Calculated properties

According to r²SCAN, Tl4OHCl3 [P1] has a V/N of 27.4 Å^3/atom. According to r²SCAN, ScSbS3 [Pnma] has an E_f of -1.20 eV/atom. According to r²SCAN, Pt3Zn2O8 [P2/m] has a magnetization M of 0.00 μ_B/atom. At the r²SCAN level, Zn7Nb2N8 [F-43m] shows a V/N of 12.1 Å^3/atom. At the r²SCAN level, Ge9N8Se2S4 [Pma2] shows a theoretical Kane energy at the minimum direct band gap of 0.59 eV. According to r²SCAN+rVV10, Tl3AsS3 [R3m] has a conduction-band effective mass of 0.43 mₑ. According to r²SCAN, of the electrons alone, at long wavelengths, Hf3SrRa2O9 [P21/c] has an optical refractive index of 2.075 and an optical birefringence of 0.007. At the a learned potential, Reuss's bound at 300 K, on a structure that the potential relaxed and DFT didn't level, Zr3B4C [R-3m] shows a bulk modulus in the Reuss approximation at 300 K computed with a machine-learned force field of 237.9 GPa. At the r²SCAN level, ZrSrN2 [P4/nmm] shows a ρ of 5.05 g/cm³, an energy relative to competing phases of -88 meV atom⁻¹ and an atomization energy per atom of 5.83 eV/atom. At the r²SCAN level, Ge2TeI2 [R-3m] shows a high-frequency dielectric constant of 13.64. According to GGA-PBEsol, NbTiCN [R3m] has a logarithmically averaged phonon energy ħω_log of 33.0 meV, a London magnetic penetration depth of the defect-free crystal of 38 nm, a superconducting coherence length in the clean limit of 112 nm, a superconducting gap anisotropy on the Fermi surface of 36 % and a λ × mean-squared phonon energy of 1118 meV². According to r²SCAN+rVV10, Bi2SnSe4 [R-3m] has a low-frequency dielectric constant of 103.1. According to r²SCAN+rVV10, PbP2N4 [Cm] has a magnetization M of 0.00 μ_B/atom. According to r²SCAN+rVV10, CoYC [P42/mmc] has a ρ of 5.84 g/cm³ and an electronic density of states at the Fermi level N(EF) of 0.50 per eV per atom. At the r²SCAN level, Co2MgGe2 [I4/mmm] shows a magnetization M of 0.00 μ_B/atom. At the r²SCAN level, Hf6RuBe22 [Fm-3m] shows a magnetization M of 0.00 μ_B/atom.